{"formula": "Na3Cu3P2S8", "sg": "P1", "xc": "r2SCAN", "CBM effective mass [mₑ]": 0.36}
{"formula": "GdSI", "sg": "Pmmn", "case": "isolated sheet, 1-layer", "xc": "r2SCAN+D3(BJ)", "CBM effective mass [mₑ]": 5.55}
{"formula": "RaCaScSbO6", "sg": "F-43m", "xc": "r2SCAN", "CBM effective mass [mₑ]": 0.57}
{"formula": "NaLiCuAs", "sg": "Ama2", "xc": "PBEsol", "remark": "doubtful: the gap is so narrow that the bands may be inverted", "CBM effective mass [mₑ]": 0.34}